DFT results

According to r2SCAN meta-GGA, the (3 0 1) face of GaCu₈ (I4/mmm) has a surface energy per unit area of 1.44 J m-2.
At the r²SCAN+rVV10 level, the (0001) face of Sc₅Te₃ (P6₃/mcm) shows a surface energy per unit area of 0.92 J m-2.
At the r2SCAN meta-GGA level, the (1 0 1) face of InAgGeSe₄ (I-4) shows a surface energy per unit area of 0.40 J m-2.
According to DFT (PBEsol), the (10-10) face of In₃Co₂Hf₃ (P-62m) (nonmagnetic calculation) has a surface energy per unit area of 1.59 J m-2.
At the r2SCAN meta-GGA level, the (3 1 1) face of zinc-blende AlAs (remark: may be polar) shows a surface energy per unit area of 1.14 J m-2.
According to r²SCAN+rVV10, the (1 1 6) face of InPd₇As₂ (I4/mmm) has a surface energy per unit area of 1.37 J m-2.
At the r2SCAN meta-GGA level, the (01-12) surface of geikielite (MgTiO3) (R-3) shows a surface energy per unit area of 1.34 J m-2.
At the r2SCAN meta-GGA level, the (001) surface of CaLaZn10 (Pmmm) shows a surface energy per unit area of 1.04 J m-2.